Computed values

Task: estimate the PBE0-D3(BJ) result for gaseous Ge(OAc)2.
Answer: shortest Ge–O bond distance between the central atom and a ligand 1.972 Å, longest center-to-ligand Ge-O distance 2.213 Å, intrinsic atomic orbital charge on the central Ge 0.86 e and net Bader charge on the Ge center 1.35 e

Q: What does ωB97X-D3(BJ) give for gaseous Ge(OH)2 (name: dihydroxogermanium)?
A: The min. Ge-O distance (centre to ligand) is 1.775 Å, the longest Ge–O distance from the central atom to a ligand is 1.799 Å and the O-Ge-O bond angle is 95 °.

Q: What does ωB97X-D3(BJ) give for gaseous Ge(dmamp)2 (name: bis(1-dimethylamino-2-methyl-2-propoxo)germanium)?
A: The min. Ge-O distance (centre to ligand) is 1.846 Å, the longest Ge–O distance from the central atom to a ligand is 1.868 Å, the min. Ge-N distance (centre to ligand) is 2.314 Å, the longest Ge–N distance from the central atom to a ligand is 2.549 Å, the N-Ge-N bond angle is 152 ° and the smallest N–Ge–O valence angle is 77 °.

Q: What does ωB97X-D3(BJ) give for gaseous GeO2⁺ (doublet, cation of: germanium dioxide)?
A: The min. Ge-O distance (centre to ligand) is 1.589 Å, the longest Ge–O distance from the central atom to a ligand is 1.722 Å and the O-Ge-O bond angle is 180 °.